First-principles data

B2 N1 P1 (space group R3m), (11-20)-oriented surface, d_slab = 8.7 Å
functional: LAK
valence band maximum below the vacuum level: 5.07 eV

Ba1 C2 N2 S2 (space group C2/c)
functional: PBE0
theoretical band gap: 5.79 eV